* pristine NiSi(010) in the Pnma setting with b as the smallest lattice parameter, surface Ni atom (bonded to H and 4 Si; 0.2 Å above the adsorbate-free surface's top heavy atom) beside intact adsorbed SiHMe3, adsorbate coverage of 0.89 per nm²: RPBE ΔSCF on r2SCAN+rVV10 geometries (remark: its lab check passed, but had no case like this; the thin slab distorts; the surface is metastable, as it has a lower form) Ni 2p3/2 relative binding energy (substrate line set to zero) -0.64 eV